[DD-PBE0] HfMgN₂ (No. 166), -0.5% strain applied along the [0001] axis: calculated Eg = 2.1 eV
[revTPSS] SrLaAg2Sb2 (P-3m1): near-Fermi-level density of states (DOS, window half-width ≈ 0.2 eV) = 0.385 states/eV per atom
[HSE06] Al₃FeZr₂ (No. 166): calculated Eg = 0.0 eV
[PET-OMat-S (machine-learned potential)] Mn₃Al₂Zr (No. 123) (remark: doubtful: it relaxed to a cell whose proportions differ from the given one's by over 8%): Voigt–Reuss–Hill shear modulus = 34.10 GPa, Young's modulus (Voigt–Reuss–Hill average) = 92.06 GPa, C11 = 120.6 GPa, C12 = 115.2 GPa, C13 = 62.30 GPa, C33 = 201.2 GPa
[SevenNet-l3i5 (machine-learned potential)] GaZnTi (No. 187): volume = 16 Å3/atom
[r²SCAN+SOC] VAu (P4/mmm): bulk resistivity × MFP, basal plane = 5.714 10⁻¹⁶ Ω m², c-axis resistivity–mean free path product = 10.17 10⁻¹⁶ Ω m²
[PET-MAD-S 1.6+D3(BJ) (machine-learned potential)] Cs2H2FI3 (Fmm2): volume = 38 Å3/atom
[TM] InCu₃ (No. 139): volume = 14 Å3/atom